Computed values

Calculations on a Rh atom occupying a Hf lattice site (RhHf) in ordered Hf0.5Zr0.5O2 (space group Pc) (total magnetization (μB): 1 for q = -4, 0 for q = -5, metastable minimum for q = -4) with DD-r2SCAN (remark: it has rearranged away from the named sites; one charge is never the lowest (negative U); such values missed their lab check) yield an E_abs for electron photoemission to the conduction band from q = -5 (vertical) of 2.47 eV.